First-principles data

Mn2O3F (space group Imma) by r2SCAN+U → main component Vzz of the EFG tensor at F 11.7 ×10²¹ V/m², (Vxx − Vyy)/Vzz at the F site 0.65
Na4CoO3 (space group Cc, No. 9) by r2SCAN+U → ⟨q_Bader⟩(Na) 0.84 e, ⟨q_Bader⟩(Co) 0.99 e, ⟨q_Bader⟩(O) -1.45 e
PtAg3 (space group R-3m, No. 166) by DFT-r2SCAN (remark: metallic, and in good metals electrons carry most of the heat) → bulk modulus divided by modulus of rigidity 3.15, longitudinal acoustic velocity 3.91 km/s, transverse sound velocity 1.85 km/s, average acoustic velocity 2.08 km/s, Debye temperature 243 K, minimum lattice thermal conductivity κ_min 0.65 W/m-K
CsSr2AtO6 (space group R3, No. 146) by DFT-r2SCAN → calculated band gap 1.73 eV